Simulation summary

At the RPBE at r2SCAN's lattice level, a tin–carbon defect pair (Sn_{Ga}–C_{O}) in beta-Ga2O3 (charge state -1, 4-fold coordinated O site and 6-fold coordinated Ga site, C1 symmetry) shows a mean C–Ga distance (defect C to 2 Ga neighbours) of 1.901 angstrom.